rhombohedral rhodium sulphate [R3̄] (for T = 300 K) was studied in DFT-r2SCAN, where its κ_lat equals 2.7 W m-1 K-1, its lattice contribution to thermal conductivity in the isotopically pure limit equals 2.7 W m-1 K-1, its phonon thermal conductivity for a grain size of 100 nm equals 2.1 W m-1 K-1, its lattice contribution to the thermal diffusivity equals 1.3 mm²/s and its anharmonic phonon linewidth as a percentage of phonon frequency (weighted by heat capacity) equals 2.0.

orthorhombic lithium carbide [Immm] (for T = 300 K) was studied in DFT-r2SCAN, where its κ_lat equals 12 W m-1 K-1, its lattice contribution to thermal conductivity in the isotopically pure limit equals 12 W m-1 K-1, its phonon thermal conductivity for a grain size of 100 nm equals 9.7 W m-1 K-1, its lattice contribution to the thermal diffusivity equals 4.4 mm²/s and its anharmonic phonon linewidth as a percentage of phonon frequency (weighted by heat capacity) equals 2.0.